Computed values

Formula, Symmetry, Case, Functional, Remark, Result
amorphous In-Ga-Zn oxide (In:Ga:Zn = 2:1:1), -, "O atom (bonded to 2 In, 1 Ga and 1 Zn at 1.94 to 2.35 Å), defect-free, quenched sample 5", r2SCAN, such values missed their lab check; a learned potential made the glass, NQCC C_Q for ¹⁷O -3.98 MHz; EFG asymmetry parameter η 0.32
Zn + Ir system (two neutral atoms in free space), -, "lowest-energy electronic solution found, head-on encounter, energy as ECM", scalar-relativistic LDA, "not checked against measurements; lacks spin-orbit coupling, which matters here", minimum interatomic separation R_min in a collision at 1 eV 1.816 angstrom; minimum interatomic separation R_min in a collision at 3 eV 1.729 angstrom; minimum interatomic separation R_min in a collision at 10 eV 1.565 angstrom; minimum interatomic separation R_min in a collision at 30 eV 1.355 angstrom; minimum interatomic separation R_min in a collision at 100 eV 1.103 angstrom
"In-Ga-Zn oxide (amorphous, 2:2:1 metal atomic ratio)", -, "O atom (bonded to 1 In and 2 Ga; 3.34 Å from the defect) at interstitial H (charge -1; as a hydroxyl; nearest metals Ga at 2.3 Å, Ga at 2.8 Å, In at 2.9 Å, Zn at 2.9 Å and In at 3.3 Å)", LAK on r2SCAN geometries, "such values missed their lab check; a learned potential made the glass; metals trap two of the electrons, and in HSE06 such forms are almost never as stable as charge +1; includes a lasting rearrangement of the glass", NQCC C_Q for ¹⁷O 4.74 MHz
gaseous Mo(CO)2(NH3), -, name: amminedicarbonylmolybdenum, r2SCAN-D4//ωB97X-D3(BJ), a ground state's spin is unsure, ΔE(singlet → triplet) excluding zero-point energy -0.01 eV
gaseous Zr(NH2)3, -, name: triamidozirconium, ωB97M-V without VV10//ωB97X-D3(BJ), not checked against measurements, static isotropic electronic polarizability α_iso 12.7 Å3
"FE o-phase HfO₂ (Pca2_1) containing substitutional Y (12.5% of cations, filling adjacent bc cation planes in turn) and compensating O vacancies (3.12% of O sites)", -, "Hf₂₈Y₄O₆₂ cell at zero stress, coherent polarization reversal along the Pbcm pathway, O ions moving across the cation planes", HSE06 on r2SCAN+rVV10 geometries, not checked against measurements, barrier height for polarization switching 189.4 meV per formula unit
beta-Si3N4, P63/m, "C on Si's site next to O on N's site, charge +1, Cs symmetry, local vibrational mode: the highest of 3, mainly a stretch of N-C", r2SCAN, -, proportion of the vibrational mode's kinetic energy localised on the carbon of the defect 0.62; squared amplitude of the normalised mass-weighted eigenvector on one N atom at a distance of 1.38 Å from the defect C 0.23; fractional contribution to the mode's kinetic energy from the larger contributor of 2 nitrogen atoms 1.41 Å from the defect's carbon 0.03; proportion of the vibrational mode's kinetic energy carried by an N neighbour 1.41 Å away from the C of the defect (lesser share of 2 such neighbours) 0.03; tilt of the defect C atom's oscillation direction away from the c-axis 89 degrees
gas-phase ion-pair formation e⁻ + Nb(NtBu)(NEt2) → Nb(NEt2)⁺ (rearranged) + NtBu⁻ + e⁻, -, -, B2GP-PLYP-D3(BJ)//ωB97X-D3(BJ), not checked against measurements; a ground state's spin is unsure, thermodynamic energy threshold E_thr at 0 K 10.83 eV
gas-phase reaction SnH3(NHMe) → SnH4 + HN=CH2, -, -, CCSD(T)//PBE0-D3(BJ), not checked against measurements, "ΔH^‡(298 K), single step 274.5 kJ mol⁻¹"
aqueous half-reaction [SeO3(OH)]⁻ + 2 H⁺ + 2 e⁻ ⇌ [SeO2(OH)]⁻ + H2O, -, -, PBE0-D3(BJ)/SMD//B3LYP-D4 with no outer waters, the same calculation in ωB97M-V/SMD missed its lab check; the method's mean absolute error on like measurements is 0.38 V, standard electrode potential vs SHE 0.89 V
gaseous CuEt, -, name: ethylcopper, ωB97X-D3(BJ), -, vibrational zero-point energy 1.750 eV; harmonic wavenumber of the lowest-frequency vibration 216 cm⁻¹; harmonic wavenumber of the highest-frequency mode 3126 cm⁻¹
reaction [Cu(H₂O)₆]²⁺ + HO₂⁻ ⇌ [Cu(HO₂)(H₂O)₄]⁺ + 2 H₂O in aqueous solution, -, "ligand, in any protonation state: peroxide", ωB97M-V/SMD//B3LYP-D4 with no outer waters, this method missed its lab check; the method's mean absolute error on like measurements is 8.1 log units, common logarithm of the equilibrium binding constant at 25 °C 16.0; standard reaction free energy ΔG° at 25 °C -91.4 kJ mol⁻¹
"surface reaction SiF₃CH₃_ads → CH₃_ads + SiF₃_ads on CoSi₂(111), Si termination", -, -, harmonic transition-state theory on r2SCAN+rVV10//rev-vdW-DF2, the same calculation in rev-vdW-DF2 missed its lab check on barriers, "log10(k1/s⁻¹), forward step, T = 200 °C -9.3; log10(k1/s⁻¹), forward step, T = 300 °C -5.7; log10(k1/s⁻¹), forward step, T = 400 °C -3.2; log10 kb (s⁻¹ per site, unit coverages) at 300 °C -11.0; log10 of the reaction probability per gas-surface collision at 300 °C -18.8"
the gas-phase reaction Bi(iBu)Cl2 → BiCl2 + iBu, -, -, ωB97M-V//PBE0-D3(BJ), not checked against measurements, "bond dissociation enthalpy, ΔH_298 203.1 kJ mol⁻¹; ΔrG (298 K, 1 bar) 148 kJ mol⁻¹; ΔrG (500 K, 1 bar) 107 kJ mol⁻¹; ΔrG (700 K, 1 bar) 67 kJ mol⁻¹"
gas-phase reaction WO2I → WOI + O, -, -, a collision-limit estimate on r2SCAN-D4//PBE0-D3(BJ) with Lindemann falloff, not checked against measurements, upper-limit log10 k (k in s⁻¹) at 300 °C with 100 Pa of N₂ as bath gas -49.2
gaseous octamethylcyclotetrasiloxane (OMCTS), -, "O atom (bonded to 2 Si; one of 4 alike), in the isolated-molecule limit", PBEsol ΔSCF on r2SCAN+rVV10 geometries, -, "EB(O 1s) (E_vac = 0, calibrated to one experimental line) 537.12 eV; O 1s chemical shift referenced to the oxygen atom bonded to 2 H in the free H₂O molecule -2.78 eV"